Formula, Space group, System, Theory, Remark, B–O nearest-neighbour bond length for charge +4 [angstrom], "off-center distance of the B dopant, charge state +4 [angstrom]", B–O nearest-neighbour bond length for charge +2 [angstrom], "off-center distance of the B dopant, charge state +2 [angstrom]", B–O nearest-neighbour bond length for charge +1 [angstrom], "off-center distance of the B dopant, charge state +1 [angstrom]"
rhombohedral lanthanum aluminium oxide, R-3c, B on the Al site, r²SCAN, this charge state isn't settled, 1.45, 0.61, 1.46, 0.68, 1.39, 0.91